orthorhombic Be2 Ga2 Nb3 Si2 [Immm] was studied in r²SCAN, where its bulk modulus B0 equals 162 GPa.
Within r²SCAN, the (011) surface of monoclinic WO2 [P21/c] is found to have a surface energy σ of 3.03 J/m².
Within HSE, monoclinic Ir2 P2 Sn1 Te1 [Pc] is found to have a calculated bandgap energy of 0.53 eV.
Within Boltzmann equation in PET-OMat, on a structure that the potential relaxed and DFT didn't, cubic Cd1 Gd2 O4 [Fd-3m] (temperature: 300) is found to have an average phonon linewidth as a percentage of frequency at 300 K from a BTE calculation with a machine learning potential (MLP) of 2.99 %, a proportion of lattice thermal conductivity due to interband phonon tunnelling at 300 K (Boltzmann transport, machine-learned interatomic potential) of 5.75 %, a 4-phonon scattering normalised by total scattering for heat-transporting modes at 300 K (phonon Boltzmann equation, MLFF) of 7.0 % and a MLIP-BTE mean free path Λ50 at 50% thermal conductivity accumulation at 300 K of 41.0 nm.
A (0001) slab of hexagonal Ag1 S2 Ti1 [P6_3/mmc] was studied in r²SCAN, where its surface energy σ equals 0.40 J/m².
tetragonal Sc1 Se1 Si1 [P4/nmm] was studied in r²SCAN, where its shear modulus equals 51 GPa and its modulus of elasticity equals 127 GPa.
PbSiAsO6 [P312] was studied in G₀W₀@r2SCAN, where its quasiparticle band narrowing at the Fermi energy (G₀W₀ on top of r²SCAN) equals -3 %, its occupied bandwidth from G₀W₀ on top of r²SCAN equals 9.95 eV and its quasiparticle renormalization factor Z at EF from G₀W₀ on top of r²SCAN equals 0.58.
orthorhombic Ba1 O3 Pt1 [Cmcm] (temperature: 300) was studied in Boltzmann equation in PET-MAD, on a structure that the potential relaxed and DFT didn't, where its isotropic average of the lattice thermal conductivity κl at 300 K from MLP-based BTE calculations equals 22.12 W/m·K, its κL along the highest-κL direction (BTE, MLIP, 300 K) equals 36.19 W/m·K, its phonon thermal conductivity κph in the direction where it is lowest, from the Boltzmann equation with an ML potential at 300 K equals 11.51 W/m·K, its max-to-min anisotropy ratio of the phonon thermal conductivity at 300 K from BTE calculations with a machine-learned force field equals 3.14, its isotropic average of κl at 300 K in the absence of isotopic disorder (MLFF-based Boltzmann transport calculation) equals 22.41 W/m·K and its average phonon linewidth as a percentage of frequency at 300 K from a BTE calculation with a machine learning potential (MLP) equals 1.66 %.
Within Boltzmann equation in PET-MAD, on a structure that the potential relaxed and DFT didn't, orthorhombic Be1 O5 Si2 [Ccc2] (temperature: 300) is found to have an isotropic average of the lattice thermal conductivity κl at 300 K from MLP-based BTE calculations of 8.12 W/m·K, a κL along the highest-κL direction (BTE, MLIP, 300 K) of 9.42 W/m·K, a phonon thermal conductivity κph in the direction where it is lowest, from the Boltzmann equation with an ML potential at 300 K of 7.05 W/m·K, a max-to-min anisotropy ratio of the phonon thermal conductivity at 300 K from BTE calculations with a machine-learned force field of 1.34, an isotropic average of κl at 300 K in the absence of isotopic disorder (MLFF-based Boltzmann transport calculation) of 8.14 W/m·K and an average phonon linewidth as a percentage of frequency at 300 K from a BTE calculation with a machine learning potential (MLP) of 1.63 %.
Within r2SCAN+U, triclinic La1 Ni1 O4 [P-1] (remark: without scattering by spins) is found to have a BTE-calculated LTC along the a axis at 300 K using r2SCAN+U of 7.48 W/m·K, a r2SCAN+U phonon thermal conductivity in the b direction at 300 K from the Boltzmann transport equation of 7.03 W/m·K, a r²SCAN+U Boltzmann transport lattice thermal conductivity κ_lat along [001] at 300 K of 5.49 W/m·K, a phonon thermal conductivity κph in the direction where it is highest, from the Boltzmann equation with r2SCAN+U at 300 K of 10.20 W/m·K and an average lattice thermal conductivity of the isotopically pure crystal at 300 K (BTE, r2SCAN+U) of 7.22 W/m·K.
Within HSE, cubic Ba4 Ge1 Sb4 [P-43n] is found to have a calculated min. direct gap of 0.93 eV.
Within r²SCAN, MnPd3 [P63/mmc] is found to have a magnetization M of 1.26 μB per atom.
Gd2Y2O4TeF2 [R-3m] was studied in r²SCAN, where its formation energy per atom equals -3.69 eV per atom.
Within an optimally tuned hybrid (PBE-based, with a spin-orbit correction), triclinic O9 Rb2 Si4 [P-1] is found to have a calculated band gap indirectness (E_dir − Eg) from the optimally tuned hybrid of 0.02 eV.
hexagonal Cr1 H2 N2 [P6_3/mmc] was studied in r2SCAN+rVV10, where its magnetization M equals 0.00 μB per atom.
The (100) surface of TiGe3O8 [Cmmm] was studied in r²SCAN, where its surface energy σ equals 1.09 J/m².
Within r2SCAN+rVV10, orthorhombic As1 Be1 Ga1 Te1 [Pmn2_1] is found to have an atomic volume of 23.1 Å³/atom.
rhombohedral Al2 C5 N2 Si5 [R3m] was studied in r²SCAN, where its electronic part of the relative permittivity at the r²SCAN level equals 5.88.
Within HSE, orthorhombic F4 Rb1 Sb1 [Ama2] is found to have a calculated min. direct gap of 5.94 eV.
Within r2SCAN, Reuss's bound at 300 K, tetragonal C1 La1 Ni1 [P4_2/mmc] is found to have a r2SCAN-calculated K_Reuss at 300 K of 117.8 GPa.
Within r²SCAN, a (210) slab of tetragonal Ir2 Mg1 Sb2 Sc2 [P-4m2] is found to have a surface energy σ of 1.11 J/m².
Within r2SCAN+rVV10, tetragonal Ca4 O5 Sn1 [I4/m] is found to have a magnetization M of 0.00 μB per atom.
tetragonal Ag1 Al1 As4 Si2 [I-4] (temperature: 600, bands: hse06, doping: 19) was studied in Boltzmann transport with scattering in proportion to the density of states (r2SCAN's bands fitted to HSE06's, with spin-orbit coupling), where its Seebeck coefficient at 600 K and an electron concentration of 10¹⁹ cm⁻³ (scattering rate proportional to the DOS) equals -206 μV K⁻¹ and its p-type Seebeck coefficient S (10¹⁹ cm⁻³, 600 K, DOS-proportional scattering) equals 323 μV K⁻¹.
monoclinic Cu1 Mg1 Na1 O4 Ti1 [P2_1/m] was studied in r2SCAN+U, where its bulk modulus B0 equals 128 GPa.